DFT results

With PBE+D3(BJ), we obtain for tetradymite-type Sb2SeTe2 (R-3m) (+1.6% biaxial strain in the (0001) plane, other dimensions held) an average nearest-neighbour interatomic distance of 3.009 angstrom, a minimum first-shell distance around Te of 3.005 angstrom and a longest Te bond length in the first coordination shell of 3.005 angstrom.

With r²SCAN+D3(BJ), we obtain for Al2CS (#160) (ε_biax = -2% in the (0001) plane) a calculated energy band gap of 1.13 eV.